First-principles data

Zr substituting for Al at the Σ3 (111)[1-10] symmetric tilt grain boundary in CsCl-type NiAl, one solute atom per 0.57 nm² by DFT-r2SCAN (remark: not checked against measurements) → change in Griffith work of interfacial separation per solute atom (Rice-Wang, negative if embrittling), solute at the energetically preferred site on either fracture surface -0.19 eV, Δ(2γ_int), solute at its most stable site on either fracture surface -0.05 J m⁻², E_seg^FS (substitutional in bulk NiAl → lowest-energy site on either fracture surface, negative = bound) -1.24 eV